| Formula | Space group | Case | Theory | Remark | Result |
|---|---|---|---|---|---|
| V2WRu3Si3 (vanadium tungsten ruthenium silicide) | Amm2, No. 38 | - | r2SCAN | doubtful: the average over energy may be far from the value at the Fermi level itself, and can even change the other way | near-Fermi-level density of states (DOS, window half-width ≈ 0.2 eV) 0.872 states/eV per atom |
| NbMnRuGa intermetallic | F-43m, No. 216 | - | LDA | - | near-Fermi-level density of states (DOS, window half-width ≈ 0.2 eV) 0.920 states/eV per atom; mean Fermi speed 2.286 10⁵ m/s; DOS spin polarization near EF -62.93 %; largest on-site spin moment 0.741 Bohr magnetons; magneto-crystalline anisotropy energy per atom (positive values indicate an easy axis) 0.000 meV per atom; K_MCA (> 0 for an easy axis) 0.000 MJ/m³ |
| VPdAu intermetallic | Pmmm, No. 47 | +2% uniaxial strain along [001] | HSE06 | - | near-Fermi-level density of states (DOS, window half-width ≈ 0.2 eV) 0.395 states/eV per atom |
| Hf3Ti3CoSeS | P-6 | +1.6% biaxial strain in the (0001) plane | HSE06 | - | near-Fermi-level density of states (DOS, window half-width ≈ 0.2 eV) 0.416 states/eV per atom; strain energy 6.430 meV per atom; mean in-plane stress σ∥ (positive = tensile) 3.837 GPa |